DFT results

- Fe2PtPdSiGe (space group P4mm), 1 + 1 superlattice: PBEsol+DMFT maximum long-time d-shell magnetic moment in the paramagnetic phase 1.506 μ_B, max. d-shell μ_inst 2.136 μ_B, quasi-particle mass in units of the bare band mass 3.354
- Ru2CaSiGe (space group I4mm): PBEsol+DMFT maximum long-time d-shell magnetic moment in the paramagnetic phase 0.050 μ_B, max. d-shell μ_inst 1.415 μ_B, quasi-particle mass in units of the bare band mass 1.115
- Cd2NiCo2CuFe2 (space group P-4m2): PBEsol+DMFT maximum long-time d-shell magnetic moment in the paramagnetic phase 2.420 μ_B, max. d-shell μ_inst 2.634 μ_B
- Sc-Os-Ru-Co compound Sc4Os3Ru3Co2 (space group R-3m), (1+1) SL: PBEsol+DMFT maximum long-time d-shell magnetic moment in the paramagnetic phase 0.386 μ_B, max. d-shell μ_inst 1.533 μ_B, quasi-particle mass in units of the bare band mass 1.295
- Pt2CoNi2Al3 (space group R3m): PBEsol+DMFT maximum long-time d-shell magnetic moment in the paramagnetic phase 1.537 μ_B, max. d-shell μ_inst 1.828 μ_B, quasi-particle mass in units of the bare band mass 4.647
- Nb-Mo-Co compound Nb4MoCo3 (space group P4/mmm): PBEsol+DMFT maximum long-time d-shell magnetic moment in the paramagnetic phase 0.457 μ_B, max. d-shell μ_inst 1.743 μ_B, quasi-particle mass in units of the bare band mass 1.521
- VSi2 (space group I4/mmm): PBEsol+DMFT maximum long-time d-shell magnetic moment in the paramagnetic phase 0.166 μ_B, max. d-shell μ_inst 1.832 μ_B, quasi-particle mass in units of the bare band mass 1.187
- L21 SnCo2Mn: PBEsol+DMFT maximum long-time d-shell magnetic moment in the paramagnetic phase 3.515 μ_B, max. d-shell μ_inst 3.670 μ_B
- ZrTiTe2 (zirconium titanium telluride) (space group P-6m2), (1+1) SL: PBEsol+DMFT maximum long-time d-shell magnetic moment in the paramagnetic phase 0.095 μ_B, max. d-shell μ_inst 1.711 μ_B, quasi-particle mass in units of the bare band mass 1.147
- V2Ta2GeSi (space group P4mm): PBEsol+DMFT maximum long-time d-shell magnetic moment in the paramagnetic phase 0.119 μ_B, max. d-shell μ_inst 1.800 μ_B, quasi-particle mass in units of the bare band mass 1.126
- isoferroplatinum (Pt3Fe): PBEsol+DMFT (remark: not the ground state) maximum long-time d-shell magnetic moment in the paramagnetic phase 2.893 μ_B, max. d-shell μ_inst 3.038 μ_B
- Fe-Co-Pt-Ni compound FeCoPt2Ni2 (space group P-6m2), (2+2) SL: PBEsol+DMFT maximum long-time d-shell magnetic moment in the paramagnetic phase 2.609 μ_B, max. d-shell μ_inst 2.813 μ_B
- Hf-Ti-Ag compound HfTiAg2 (space group P21/m), (2+2) SL: PBEsol+DMFT maximum long-time d-shell magnetic moment in the paramagnetic phase 0.081 μ_B, max. d-shell μ_inst 1.655 μ_B, quasi-particle mass in units of the bare band mass 1.073
- SmCoGe (samarium cobalt germanide) (space group P4/nmm): PBEsol+DMFT maximum long-time d-shell magnetic moment in the paramagnetic phase 0.270 μ_B, max. d-shell μ_inst 1.437 μ_B, quasi-particle mass in units of the bare band mass 1.299
- Pt-Rh-Cu-Al compound Pt2Rh2CuAl3 (space group Pmmm), (1+1) SL: PBEsol+DMFT maximum long-time d-shell magnetic moment in the paramagnetic phase 0.035 μ_B, max. d-shell μ_inst 1.117 μ_B, quasi-particle mass in units of the bare band mass 1.047
- Rh-Fe compound Rh3Fe (space group P63/mmc): PBEsol+DMFT maximum long-time d-shell magnetic moment in the paramagnetic phase 2.309 μ_B, max. d-shell μ_inst 2.693 μ_B